Simulation summary

Q: What does r²SCAN give for GeNi₂P (space group No. 62)?
A: The volume-normalised absorption cross-section of a small spherical particle in water over 400–700 nm is 16 μm²/μm³ and the volume-normalised absorption cross-section of a small spherical particle in water over 700–1350 nm is 4.1 μm²/μm³.

Q: What does r²SCAN+U give for O₈PuTh₃ (space group No. 166)?
A: The shortest Pu–O distance is 2.35 Å and the shortest Th–O distance is 2.41 Å.

Q: What does r²SCAN give for FePd₆Sc (space group No. 225)?
A: The intensity reflection coefficient at 450 nm is 60 %, the intensity reflection coefficient at 550 nm is 61 %, the intensity reflection coefficient at 633 nm is 56 % and the intensity reflection coefficient at 650 nm is 55 %.

Q: What does r²SCAN give for Fe₄V₃WZr₄ (space group No. 38)?
A: The largest on-site spin moment (sphere-integrated) is 2.60 μ_B and the min E(other magnetic orders) − min E(altermagnetic orders) is -218 meV per magnetic atom.

Task: estimate the r²SCAN+U+rVV10 result for TlCu2SnCl8 (space group P-1).
Answer: formation energy -1.0 eV/atom

Q: What does r²SCAN give for MgIn2O4 (space group Cm)?
A: The number of 5s electrons per indium atom in filled states is 0.6, the DOS-weighted average of E − E_VBM over occupied In 5s states is -4.52 eV, the number of 5p electrons per indium atom in filled states is 0.7, the DOS-weighted average of E − E_VBM over occupied In 5p states is -2.79 eV, the number of 2p electrons per oxygen atom in filled states is 5.1 and the DOS-weighted average of E − E_VBM over occupied O 2p states is -1.86 eV.

Task: estimate the r²SCAN result for Ca₂SiZn₃ (space group No. 69).
Answer: formation energy -0.4 eV/atom

Q: What does r²SCAN give for Ga₃Hf₁₀Sb₃ (space group No. 189)?
A: The Hf 5d PDOS at EF (states/eV/Hf atom) is 0.60, the Ga 4s PDOS at EF (states/eV/Ga atom) is 0.008, the Ga 4p PDOS at EF (states/eV/Ga atom) is 0.095, the Sb 5s PDOS at EF (states/eV/Sb atom) is 0.007 and the Sb 5p PDOS at EF (states/eV/Sb atom) is 0.069.